ZrVSb [I4/mmm], (100) surface, 8.0 Å film by PBEsol+DMFT → largest lasting moment of a d shell in the paramagnet 1.029 μB, largest instantaneous moment of a d shell 2.256 μB, mass enhancement of the quasiparticles 1.553
tantalum pentoxide [Cmmm, #65], neutral carbon interstitial (C(i)), 28-atom simulation cell by HSE06 → calculated widest gap near the Fermi level 3.063 eV, calculated gap between filled and empty levels 3.063 eV [experiment: undoped Ta2O5 (phase not stated): band gap 4.1 eV (approximate value)]
D022 TaPd3 [I4/mmm], Ir substituting for Ta, 1 in 9 by r²SCAN → substitution energy 2.2 eV
Hf2N2Se [Immm] by SevenNet-l3i5 (machine-learned potential) → bulk modulus 109 GPa
Ca3Pt4Si2 [C2/m], (010) surface, 6.4 Å film by optB88-vdW → work function 3.6 eV
Ta3Pt4 [I4/mmm, #139], (110) slab, 4.7-Å-thick slab by PBEsol (remark: doubtful) → density of states within about 0.2 eV of the Fermi level 0.665 states/eV per atom
BaAg2BiAs [P4/nmm, #129] by MACE-MPA-0 (machine-learned potential) (remark: without LO-TO splitting) → highest zone-center phonon frequency 185 cm⁻¹
Ba2Ta15O32 [R-3, #148] by HSE06 → calculated band gap 0.0 eV
TiAl3N4 [I4/mmm, #139], neutral vacant nitrogen site (Va(N)) (next to 5 Al and 1 Ti), 40-atom simulation cell by HSE06 → density of states within about 0.4 eV of the Fermi level 0.188 states/eV per atom
La4TeSe2S5 [P1] by HSE06 → calculated band gap 1.2 eV
μ-phase Ta7Ni6, (10-11) slab, 4.2-Å-thick slab by PBEsol → work function 4.4 eV
Pd9GaSn2 [P4/mmm, #123] by optB88-vdW → elastic constant C33 178.1 GPa, elastic constant C44 58.56 GPa, Poisson's ratio (Hill average) 0.367